Simulation summary

Within r²SCAN+rVV10, an m-HfO2 (010) slab in vacuum (P21/c, 12 cation layers) (unpassivated) (remark: not checked against measurements) is found to have a surface stress along the cell's 5.09 Å edge (positive if tensile) of 0.95 N/m, a surface stress perpendicular to the cell's 5.09 Å edge (positive if tensile) of 5.01 N/m and a magnitude of the shear surface stress along the cell's 5.09 Å edge of 0.32 N/m.